{"compound": "wurtzite AlN", "space_group": "No. 186", "system": "H interstitial (H_i), charge 0, spin 1/2, about C3v symmetry, nucleus: Al with 4 N at 1.89 to 1.90 Å, 2.45 Å from the atom with the most spin, mean of 3 alike", "method": "PBEsol on HSE06 geometries", "remark": "this charge is never the stable one; the isotropic part lacks core polarization", "isotropic hyperfine parameter a for ²⁷Al [MHz]": 5.63, "b(²⁷Al) = (A∥ − A_iso)/2 [MHz]": 1.09}
{"compound": "α-Al2O3", "system": "Ca dopant on an Al site (CaAl)", "method": "r2SCAN", "QTAIM charge of the Ca atom with the defect in the -1 charge state [e]": 1.51}
{"compound": "Si0.5Ge0.5(100) (2×1) reconstruction with one H on each atom of the dimers", "system": "etch step (*Ge)(*GeH)(*Si)SiF + HF(g) + H2O(g) → (*Ge)(*Si)SiF2 + *GeH2 + H2O(g) (HF breaking the Si-Ge dimer bond, with H2O as the proton's relay), Si site with initial d(Si–F) = 1.61 Å, d(Si–Si) = 2.36 Å, d(Si–Ge) = 2.39, 2.45 Å, 1.22 nm² supercell", "method": "r²SCAN+rVV10", "remark": "this method missed its lab check on barriers; a higher saddle may lie on the way; a lower path may exist; one random arrangement of the alloy; the saddle covers only a later part of the step; the saddle covers only part of the step", "reverse activation barrier relative to the adsorbed products [eV]": 1.68}
{"compound": "a free-standing (011) film of 8 cation layers cut from polar orthorhombic (Pca21) ZrO2", "system": "polar axis c, with 1 × (O replaced by N on the positive face and H⁺ added on the negative face) per 38 Å² cell", "method": "r²SCAN+rVV10", "remark": "not checked against measurements", "average Bader charge on the cations of cation plane 7, counting from the surface with positive polarization charge [e]": 2.69, "average Bader charge on the cations of cation plane 8, counting from the surface with positive polarization charge [e]": 2.62}
{"compound": "Sc-for-Al substitution at the CSL interface of Al3Sc(111) and WC-type TaN(0001) (N-terminated)", "system": "Γ = 1/0.87 nm⁻² (antisite atoms), 1:4 surface-cell registry, azimuthal rotation 0°, TaN strained -1.6% and -1.6%", "method": "PBEsol", "remark": "not checked against measurements; an idealized interface, with no sites tried inside the TaN", "E_seg at the most stable segregation site, relative to a substitutional site in bulk Al3Sc (negative if bound) [eV]": -1.71}
{"compound": "reaction CHCHCHCHCCH* → CHCHCH* + CHCCH* on Si-terminated PtSi(011) (axes b < a < c)", "method": "harmonic transition-state theory on r²SCAN+rVV10//rev-vdW-DF2", "remark": "the same calculation in rev-vdW-DF2 missed its lab check on barriers", "200 °C forward rate constant, log10(k/s⁻¹)": -2.5, "300 °C forward rate constant, log10(k/s⁻¹)": 0.3, "400 °C forward rate constant, log10(k/s⁻¹)": 2.2, "log10 of the reverse reaction rate per site in s⁻¹ at unit coverages and 300 °C": -0.5}
{"compound": "the gas-phase dissociative ionization e⁻ + Co(NO) → Co⁺ + NO + 2 e⁻", "method": "r²SCAN-D4//ωB97X-D3(BJ)", "remark": "not checked against measurements; a ground state's spin is unsure; lacks the spin-orbit correction", "thermochemical threshold at 0 K [eV]": 9.83}
{"compound": "Al substituting for one Ti atom at a depth of 0.2 Å in Si/Ti-terminated Ti5Si3(0001)", "method": "RPBE on rescaled rev-vdW-DF2 geometries", "remark": "the same calculation in rev-vdW-DF2 missed its lab check on pure metals; reference state: run without spin, though it may be magnetic", "energy of the impurity at this site relative to the same kind of site 5.1 Å deep (negative means more stable here) [eV]": -1.06}
{"compound": "TiSi2", "space_group": "Fddd", "system": "Cr on Ti's site, with a the shortest axis and c the longest", "method": "r2SCAN", "point-defect relaxation volume from a 192-site supercell calculation [Å³]": -7.9, "d_min(defect–Si) [Å]": 2.49, "Bader net charge of the chromium atom forming the defect [e]": 0.50}
{"compound": "gas-phase dissociation BeMe2⁺ → BeMe⁺ + CH3", "method": "ωB97M-V//ωB97X-D3(BJ)", "remark": "not checked against measurements", "energy of dissociation at 0 K [eV]": 1.79}
{"compound": "K adatom on free-standing graphene with a 21.8° tilt grain boundary of pentagon-heptagon pairs", "method": "RPBE on r²SCAN+rVV10 geometries", "remark": "the same calculation in r2SCAN+rVV10 missed its lab check", "maximum binding energy over all sites, relative to the free atom (positive = bound) [eV]": 1.32, "ETS − E_free atom for penetration through the sheet [eV]": 11.69, "energy at the most stable site relative to an adatom on the pristine sheet [eV]": -0.43, "energy relative to an adatom on the pristine sheet at the transition state for passing through [eV]": 12.58}
{"compound": "Ba-doped SrTiO3 perovskite (1 Ba replacing Sr per 4 f.u.)", "system": "(001) film at -2% biaxial strain, space group Cmm2, pseudocubic axes a ≤ b", "method": "LDA", "remark": "not checked against measurements; for one orientation of the dopants", "length of lattice vector a [Å]": 3.802, "length of lattice vector b [Å]": 3.802, "c lattice parameter [Å]": 3.962, "V_cell/Z [Å³]": 57.26, "average inter-octahedral bond angle at the shared anions [deg]": 171.8}